compound & space group & system & theory & remark & result \\
\hline
W2MoO9 & P4/mmm & at 2 GPa & LDA & - & mean density of states in a window of roughly ±0.4 eV centred on E$_{F}$ 0.230 states/eV per atom \\
Co$_{4}$NiSi$_{10}$ & C2/m, monoclinic & -3.6% strain applied along the [010] axis & r²SCAN & - & mean density of states in a window of roughly ±0.4 eV centred on E$_{F}$ 0.261 states/eV per atom; E$_{strained}$ − E$_{unstrained}$ 11.10 meV/atom; uniaxial stress σ (positive in tension) -7.204 GPa \\
VO$_{2}$ & I4/mmm, tetragonal & (100) biaxial strain, ε = +1% & r²SCAN & - & mean density of states in a window of roughly ±0.4 eV centred on E$_{F}$ 0.314 states/eV per atom; DOS spin polarization near E$_{F}$ 97.73 %; maximum atom-resolved spin moment 1.050 Bohr magnetons; E$_{strained}$ − E$_{unstrained}$ 0.505 meV/atom; mean in-plane stress (negative in compression) 0.294 GPa \\
TaNbN$_{2}$ & Cm, monoclinic & - & revTPSS & - & mean density of states in a window of roughly ±0.4 eV centred on E$_{F}$ 0.126 states/eV per atom \\
CuZn$_{5}$O$_{6}$ & P3m1, trigonal & - & GGA-PBEsol & doubtful & mean density of states in a window of roughly ±0.4 eV centred on E$_{F}$ 0.244 states/eV per atom; DOS spin polarization near E$_{F}$ -23.48 % \\
TiTa$_{2}$V$_{5}$C$_{4}$ & P3m1, trigonal & - & r²SCAN & - & mean density of states in a window of roughly ±0.4 eV centred on E$_{F}$ 0.527 states/eV per atom \\
PbSi$_{6}$C$_{5}$Ge$_{2}$ & R3m, rhombohedral & - & r²SCAN+rVV10 & - & mean density of states in a window of roughly ±0.4 eV centred on E$_{F}$ 0.126 states/eV per atom \\
W$_{4}$SeTe$_{7}$ & Pm, monoclinic & (001) biaxial strain, ε = -1.5% & PBE+D3(BJ) & doubtful: the average over energy may be far from the value at the Fermi level itself, and can even change the other way & mean density of states in a window of roughly ±0.4 eV centred on E$_{F}$ 0.273 states/eV per atom \\
Ti6AlSiC4 & P-6m2 & - & AM05 & - & mean density of states in a window of roughly ±0.4 eV centred on E$_{F}$ 0.315 states/eV per atom \\
YCo$_{3}$AlSi & P6$_{3}$/mmc, hexagonal & - & GGA-PBE & doubtful & mean density of states in a window of roughly ±0.4 eV centred on E$_{F}$ 0.815 states/eV per atom \\
Ni$_{2}$PAs & Amm2, orthorhombic & Amm2 atomic arrangement with 39% mixed pairs & GGA-PBEsol & - & mean density of states in a window of roughly ±0.4 eV centred on E$_{F}$ 0.531 states/eV per atom \\
HgS & P3$_{1}$21, trigonal & - & GGA-PBE & doubtful & mean density of states in a window of roughly ±0.4 eV centred on E$_{F}$ 0.274 states/eV per atom \\